First-principles data

crystal, space group, system, functional, remark, result
SiHOCH(CH2N(CH3)2)(CH3)_ad → dmap_ad + SiH_ad at the (111) surface of NiSi2 (Si-terminated), -, dmap: 1-dimethylamino-2-propoxide, rev-vdW-DF2, this method missed its lab check, barrier height from the adsorbed reactant to the transition state 0.20 eV
"α-Al2O3 (0001), clean surface", -, "etch step CH3Cl(g) → CH3 (on 1 O) + Cl (on 1 Al) (CH3Cl breaking its C-Cl bond), in-plane supercell area: 1.37 nm2", HSE06-D3(BJ)//r2SCAN+rVV10, not checked against measurements, "pre-reaction adsorption energy, negative for a bound state -1.00 eV; reaction energy ΔE_r from the isolated reactants to the product -1.93 eV"
GaHCl2 → GaHCl + Cl (gas phase), -, -, ωB97M-V//ωB97X-D3(BJ), not checked against measurements, bond dissociation energy at 0 K 4.33 eV
the gas-phase ion-pair formation e⁻ + IrCl2(NH2) → IrCl(NH2)⁺ + Cl⁻ + e⁻, -, -, B2GP-PLYP-D3(BJ)//ωB97X-D3(BJ), not checked against measurements, 0 K thermochemical threshold energy 8.52 eV
a-InGaZnO4 cooled at a rate of 270 × 10¹² K/s, -, "H atom (neighbours Zn at 1.66 Å (which has 3 O), Zn at 1.76 Å (3 O); nearest O at 2.79 and 2.80 Å) at an O vacancy holding one H (charge +1; as H on metal; the missing O was bonded to 1 In and 3 Zn; nearest metals Zn at 1.9 Å, Zn at 1.9 Å, Zn at 2.3 Å, In at 2.4 Å and Ga at 3.6 Å)", LAK on r2SCAN geometries, "such values missed their lab check, which had only other elements; a learned potential made the glass", ²H C_Q 0.055 MHz; η (EFG) 0.60
non-crystalline SiO2 with 4.1 surface OH groups per square nanometer, -, "reaction O-H* + GaCl3 → O-GaCl2* + HCl, at a gas pressure of 10 Pa, in a 1.45 nm² simulation cell", transition-state theory on rev-vdW-DF2//r2SCAN+rVV10, this method missed its lab check on sticking probabilities; one patch of a glass that a learned potential made; the adsorbed and transition states count from slightly different forms of the surface; the reference surface relaxed to a lower form; the slab has a lower form, Arrhenius activation energy for reaction from the adsorbed state (250 °C) 0.67 eV; log10 of the rate constant from the adsorbed state in s⁻¹ at 250 °C 5.4
"Bi-substituted 4H-SiC (P63mc, 2.08% of C atoms replaced, dopant density 1.0×10²¹ cm⁻³)", -, "periodic array of neutral dopants, site beside 4 Si (hexagonal), at the undoped r2SCAN lattice, site symmetry 3m", r²SCAN, "not checked against measurements; another form is close in energy, and other methods may prefer it", (E_F − E_CBM)_SOC − (E_F − E_CBM)_noSOC for the rigid-band pristine host with the same number of electrons 0.000 eV
gas-phase dissociative ionization e⁻ + Si(NMe2)3(OiPr) → Si(NMe2)3 + OiPr⁺ (rearranged) + 2 e⁻, -, -, ωB97M-V//ωB97X-D3(BJ), not checked against measurements, 0 K thermochemical threshold energy 10.91 eV
SnF4 (001), -, "reaction Sn* + 4 F* + 2 HNMe2(g) → Sn vacancy + SnF2(NMe2)2(g) + 2 HF(g) at a top Sn atom (originally bonded to 6 F), in-plane supercell area: 1.65 nm2", rev-vdW-DF2//r2SCAN+rVV10, r2SCAN+rVV10 missed its lab check on which materials etch, overall reaction energy per atom removed 3.99 eV
second transition state (TS2) for breaking the Si-N bond of the Si3N4 model cluster Si(NHSiH3)2(NH2)-NH2 with HF in water, -, "3 further explicit waters, etchant at 1 mol/L, associative path; at this point: Si-N breaks", ωB97M-V/SMD//B3LYP-D4, -, Wiberg bond index of the Si–N bond to the leaving group 0.11; net atomic charge of the silicon centre from intrinsic atomic orbitals 1.82 e; IAO atomic charge on the departing N atom -0.84 e
Mo(110) surface with a 1/2 ML (2×1) oxygen overlayer in threefold sites, -, "W atom (in C5O5W; bonded to 5 C, and to O of the surface) of reacted W(CO)6 (split into C5O5W (on Mo and O) and CO (on Mo)), coverage = 0.89/nm2", r2SCAN on r2SCAN+rVV10 geometries, other products may be lower, "W Bader charge (ground state) 1.62 e; Q_Bader of W (final state, incl. core-hole charge) 1.37 e; Bader electron gain ΔN of the adsorbate in response to core ionization (overestimates the transferred charge) 0.74"
amorphous indium gallium oxide (1:5 In:Ga) with one O replaced by N, -, "O site originally coordinated by three Ga atoms at 1.84, 1.90 and 1.98 Å", HSE06 (relaxed in HSE06), "a learned potential made the glass; not checked against measurements, and a related check on crystals missed; one site in one model; includes a lasting rearrangement of the glass", "ΔE_rxn of O vacancy filling (½N2 reference, charge 0 → -1, E_F = E_C, negative when favored) -0.46 eV; ΔE_rxn of O vacancy filling (½N2 reference, charge +2 → -1, E_F = E_C, negative when favored) -0.87 eV"
Mo_3 cluster on the clean α-MoO3(010) surface, -, "best structure from the search, no reaction with the substrate", rev-vdW-DF2, the same calculation in r2SCAN+rVV10 missed its lab check; an atom lies within the surface, "reaction energy for cluster(N) → cluster(N−1) + isolated adatom, all adsorbed -0.09 eV"
subsurface interstitial C under the Al/Sc-terminated Al3Sc(111) surface, -, "1.1 C atoms/nm², most stable site up to 2.15 Å deep", RPBE on rescaled rev-vdW-DF2 geometries, the same calculation in rev-vdW-DF2 missed its lab check on pure metals, C incorporation energy referenced to gaseous CH4 minus 2 H2 (negative means exothermic) 1.84 eV; energy difference ΔE with respect to C at the surface adsorption site -0.40 eV
Lu5Si3, #193, crystal structure from r2SCAN, r2SCAN + SOC + Boltzmann transport with a constant mean free path, the same calculation in r2SCAN missed its lab check, "ordinary R_H at 295 K (H ∥ a, low-field limit, negative if electron-like) -5.38 ×10⁻¹⁰ m³/C; weak-field ordinary Hall constant at 295 K for a c-axis field (positive if hole-like) -27.3 ×10⁻¹⁰ m³/C; direction-averaged ordinary low-field Hall coefficient R_H at 295 K (negative for electrons) -12.7 ×10⁻¹⁰ m³/C"
zinc blende AlN with Dy on 33.3% of the cation sites, -, "stress-free, one quasi-random Al32Dy16N48 cell", r2SCAN+rVV10, -, mean atomic charge of Al from Bader analysis 2.48 e; mean atomic charge of Dy from Bader analysis 1.85 e; mean atomic charge of N from Bader analysis -2.27 e
the gas-phase dissociation SiH3(CH2Ph)⁺ → SiH2(CH2Ph) + H⁺, -, -, ωB97M-V//ωB97X-D3(BJ), not checked against measurements, dissociation energy (T = 0 K) 9.08 eV
one-OH-one-H-per-dimer Si(100)-(2×1) with all OH on the same side of the row, -, "etch step (*Si)2(*SiH)Si(OH) + HF(g) + H2O(g) → (*Si)2(*SiH)SiF + H2O(g) + H2O(g) (HF replacing OH, with H2O as the proton's relay), in-plane supercell area: 1.18 nm2", ωB97M-V//r2SCAN+rVV10 with a CCSD(T) cluster correction, not checked against measurements, "total binding energy of the two co-adsorbed molecules before reaction (negative if bound) -1.34 eV; reaction energy from the separated reactants to the separated products -0.31 eV; reaction energy from the separated reactants to the adsorbed products, before desorption -1.07 eV; energy change on desorption of both gaseous products 0.76 eV"
bulk AlF3, R-3c, etch reaction AlF3(s) + 3 HNMe2(g) → Al(NMe2)3(g) + 3 HF(g), RPBE//r2SCAN+rVV10, only r2SCAN+rVV10 has a lab check's verdict, overall reaction energy per atom removed 5.20 eV
TiSi2, #70, "vacancy-assisted lanthanum migration, substituting for Si, as a complex with a vacant Si site, axes ordered a < b < c", optB86b-vdW on r2SCAN geometries, not checked against measurements; activation energies built on it missed their lab check, "migration barrier in all three dimensions 2.08 eV; peak energy of the highest impurity–vacancy exchange step, measured from the most strongly bound impurity–vacancy pair 1.39 eV"
SiC, F-43m, "V on Si's site at the coherent twin boundary on (111), a rotation twin, charge +1", r²SCAN, not checked against measurements, "dopant segregation energy at the site closest to the fault plane, taken from the side of the polar fault with the lower dopant energy, negative values meaning segregation is favored 0.112 eV; dopant segregation energy at the most favorable site near the fault, taken from the side of the polar fault with the lower dopant energy, negative values meaning segregation is favored 0.024 eV"
"indium gallium oxide (amorphous, 1 In per 1 Ga)", -, nearest metal to an H on metal at interstitial H (charge -1), HSE06 ΔSCF on r2SCAN geometries, not checked against measurements; a learned potential made the glass; some sites include a lasting rearrangement of the glass; most sites probably have a lower form, dispersion (1 s.d.) of gallium 2p core-level shifts among the 10 such sites occupied by gallium 0.19 eV; dispersion (1 s.d.) of indium 3d core-level shifts among the 6 such sites occupied by indium 0.37 eV
ZrBi, #63, r2SCAN-optimized geometry with lattice parameters a < b < c, r2SCAN + SOC + Boltzmann transport with a constant mean free path, not checked against measurements, "transverse orbital magnetoresistance Δρ/ρ at Bλ = 100 T nm (averaged over three axes) 2.8 %; transverse orbital magnetoresistance Δρ/ρ at Bλ = 1000 T nm (averaged over three axes) 84 %; longitudinal Lorentz-force magnetoresistance Δρ/ρ_0 (three-axis mean, B × mean free path = 100 T nm) 0.44 %; longitudinal Lorentz-force magnetoresistance Δρ/ρ_0 (three-axis mean, B × mean free path = 1000 T nm) 8.1 %"
amorphous In-Ga-Zn-O (In:Ga:Zn = 1:1:2), -, "Ga atom (bonded to 4 O; 2.72 Å from the defect) at interstitial H (charge +1; as a hydroxyl; nearest metals Ga at 2.3 Å, Zn at 2.4 Å, Ga at 2.7 Å, Zn at 2.9 Å and Ga at 3.6 Å)", r²SCAN, such values missed their lab check; a learned potential made the glass, ⁷¹Ga QCC (C_Q) -16.4 MHz; η (EFG) 0.52